Calculated properties

Calculations on interstitial oxygen in amorphous InGaZnO4 (at a site where it rests at charge 0 as a peroxide ion, with O bonded to In at 2.24 Å, In at 2.25 Å, In at 2.30 Å, and O bonded to Ga at 2.09 Å, Ga at 2.32 Å) with HSE06 (relaxed in HSE06) (remark: a learned potential made the glass; not checked against measurements, and a related check on crystals missed; one site in one model) yield a transition level below conduction band (0/-1) of 0.96 eV, a transition level below conduction band (-1/-2) of 1.20 eV, a transition level above valence band (0/-2) of 1.34 eV, a transition level above valence band (0/-1) of 1.46 eV and a transition level above valence band (-1/-2) of 1.22 eV.